Calculations on a neutral vacant niobium site (Va(Nb)) in NbVO4 in Pmma, No. 51 (24-atom supercell, elemental reference states) with DFT-r2SCAN yield a formation enthalpy of 3.9 eV.
With DFT (LDA), we obtain for a neutral Al interstitial in Zr3AlS in Cmcm (30-atom cell, from the pure elements) (remark: doubtful: it includes the strain energy of another functional's geometry) a formation enthalpy of 1.4 eV.
Calculations on a neutral vacant manganese site (VMn) in Pt9Mn2W in P4/mmm, No. 123 (24-atom supercell, elemental reference states) with PET-OMat-S (machine-learned potential) yield a formation enthalpy of 1.9 eV.
With r2SCAN+D4, we obtain for a neutral vacant indium site (VIn) (site 5 of 7) in In7N6As in P1, No. 1 (28-atom supercell, elemental reference states) a formation enthalpy of 3.2 eV.